DFT results

quartz (silica) [No. 154]
functional: DFT (r2SCAN)
total magnetic moment per atom: 0.0 Bohr magnetons per atom

Ba1 Ge1 Li2 Se4 [No. 121]
functional: r2SCAN+rVV10
shear modulus of elasticity: 20 GPa
modulus of elasticity in tension: 51 GPa

Mn3 Sb1(10$\bar{1}$0) surface [No. 194]
functional: DFT (r2SCAN)
specific surface energy: 0.7 J m⁻²

Pd1 Sc2(100) surface [No. 227]
functional: DFT (r2SCAN)
specific surface energy: 1.5 J m⁻²